DFT results

Co5Ir3 (Fmm2, #42); DFT-PBEsol; longest Ir–X distance (X = first-shell neighbor) 2.632 Å
Rh3Ir3HfAs4 (Amm2, #38); DFT-PBE; longest Ir–X distance (X = first-shell neighbor) 2.955 Å
Ir4YSrC4 (F222, #22), at 4 GPa; DFT-PBEsol; longest Ir–X distance (X = first-shell neighbor) 2.179 Å; volume strain ε_V -1.821 %
IrMoO5 (Amm2), +0.8% biaxial strain in the (001) plane; DFT-PBEsol; longest Ir–X distance (X = first-shell neighbor) 2.046 Å; lattice strain Δd/d_0 of the (001) planes -0.320 %
IrGe (Pnma, #62); DFT (r2SCAN); longest Ir–X distance (X = first-shell neighbor) 3.186 Å
Al2CuIr (Cmme, #67), (010)-plane biaxial strain: +2.4%; DFT-PBEsol; longest Ir–X distance (X = first-shell neighbor) 3.245 Å; lattice strain Δd/d_0 of the (010) planes -1.472 %
NiIrGe2 (Pmn2_1, #31), (001)-plane biaxial strain: +2%; DFT-PBE; longest Ir–X distance (X = first-shell neighbor) 3.005 Å; lattice strain Δd/d_0 of the (001) planes -2.266 %
Pt2Ir2GeSi3 (Pm, #6), +3% uniaxial deformation along [100]; DFT (r2SCAN); longest Ir–X distance (X = first-shell neighbor) 3.051 Å; average Poisson strain -0.820 %
MnIrB2P2 (P1), at 2 GPa; DFT-PBEsol (remark: doubtful: the cells may differ in a second way, such as a distortion that only some of them made, so their differences needn't come from the stated change); longest Ir–X distance (X = first-shell neighbor) 2.148 Å; volume strain ε_V -1.409 %
NiPtIr2Si4 (Pm, #6), (100)-plane biaxial strain: -1%; DFT (r2SCAN); longest Ir–X distance (X = first-shell neighbor) 2.916 Å; lattice strain Δd/d_0 of the (100) planes 0.682 %
IrPtSi2 (P21/m), +1.5% biaxial strain in the (001) plane; DFT-PBE; longest Ir–X distance (X = first-shell neighbor) 3.016 Å; lattice strain Δd/d_0 of the (001) planes -1.243 %
Ir2RuWO8 (Cmmm, #65), (100)-plane biaxial strain: -1%; DFT-PBE; longest Ir–X distance (X = first-shell neighbor) 2.025 Å; lattice strain Δd/d_0 of the (100) planes 0.544 %
NbIr2RuO8 (Cmm2, #35), (001)-plane biaxial strain: +1%; DFT-PBEsol; longest Ir–X distance (X = first-shell neighbor) 2.072 Å; lattice strain Δd/d_0 of the (001) planes -0.998 %
IrSn4 (Ccce), +0.75% biaxial strain in the (001) plane; DFT (r2SCAN); longest Ir–X distance (X = first-shell neighbor) 2.772 Å; lattice strain Δd/d_0 of the (001) planes -0.514 %
Ir2Ni6GeSi7 (Pm), +1% biaxial strain in the (001) plane; DFT (r2SCAN); longest Ir–X distance (X = first-shell neighbor) 2.881 Å; lattice strain Δd/d_0 of the (001) planes -1.018 %
Mn4Ir3RhSi4 (Pm), -2.4% uniaxial strain along [010]; DFT-PBE; longest Ir–X distance (X = first-shell neighbor) 2.450 Å; average Poisson strain 0.951 %
Ir5Ru3 (Amm2, #38), (001)-plane biaxial strain: +2.4%; DFT (r2SCAN); longest Ir–X distance (X = first-shell neighbor) 2.803 Å; lattice strain Δd/d_0 of the (001) planes -1.587 %
Ni2PtIrSi4 (Pm, #6), -1% uniaxial deformation along [001]; DFT (r2SCAN); longest Ir–X distance (X = first-shell neighbor) 2.825 Å; average Poisson strain 0.303 %
NiIrTi2Si2 (Pmn2_1, #31), (100)-plane biaxial strain: +1.5%; DFT (r2SCAN); longest Ir–X distance (X = first-shell neighbor) 2.419 Å; lattice strain Δd/d_0 of the (100) planes -1.533 %
IrRhO4 (Cmmm, #65), (100)-plane biaxial strain: +1%; DFT-PBE; longest Ir–X distance (X = first-shell neighbor) 2.015 Å; lattice strain Δd/d_0 of the (100) planes -0.467 %
Ir3Mn (Cmcm, #63), (001)-plane biaxial strain: +2%; DFT-PBEsol; longest Ir–X distance (X = first-shell neighbor) 2.803 Å; lattice strain Δd/d_0 of the (001) planes -1.219 %
IrCoSi2 (P21), +1.2% uniaxial strain along [001]; DFT-PBEsol; longest Ir–X distance (X = first-shell neighbor) 2.870 Å; average Poisson strain -0.431 %
HfRu2IrO8 (Pmmm), +1.5% biaxial strain in the (100) plane; DFT-PBE; longest Ir–X distance (X = first-shell neighbor) 2.031 Å; lattice strain Δd/d_0 of the (100) planes -0.943 %
IrRu3 (Pmm2, #25), (010)-plane biaxial strain: -0.75%; DFT (r2SCAN); longest Ir–X distance (X = first-shell neighbor) 2.698 Å; lattice strain Δd/d_0 of the (010) planes 0.396 %
TaRuIrCo (Pmmm); DFT (r2SCAN); longest Ir–X distance (X = first-shell neighbor) 2.708 Å
IrPtGe2 (Pmc2_1, #26), (001)-plane biaxial strain: +1.6%; DFT-PBEsol; longest Ir–X distance (X = first-shell neighbor) 3.132 Å; lattice strain Δd/d_0 of the (001) planes -1.136 %
NiCo3Ir2 (C2/m, #12), +2.4% uniaxial deformation along [001]; DFT-PBEsol; longest Ir–X distance (X = first-shell neighbor) 2.689 Å; average Poisson strain -0.645 %
RuIr2Co (C2/m), +0.8% biaxial strain in the (001) plane; DFT-PBE; longest Ir–X distance (X = first-shell neighbor) 2.710 Å; lattice strain Δd/d_0 of the (001) planes -0.525 %
PtIr3 (Cmmm, #65), +2.4% uniaxial deformation along [100]; DFT-PBE; longest Ir–X distance (X = first-shell neighbor) 2.814 Å; average Poisson strain -0.652 %
IrTiSi2 (P2_1/m, #11), (001)-plane biaxial strain: -1%; DFT (r2SCAN); longest Ir–X distance (X = first-shell neighbor) 2.572 Å; lattice strain Δd/d_0 of the (001) planes 1.286 %
Ir3Te5Se (Cm, #8), (010)-plane biaxial strain: +0.8%; DFT-PBE; longest Ir–X distance (X = first-shell neighbor) 2.755 Å; lattice strain Δd/d_0 of the (010) planes -0.503 %
Pt2Ir (Immm, #71), (001)-plane biaxial strain: +3%; DFT-PBE; longest Ir–X distance (X = first-shell neighbor) 2.883 Å; lattice strain Δd/d_0 of the (001) planes -2.258 %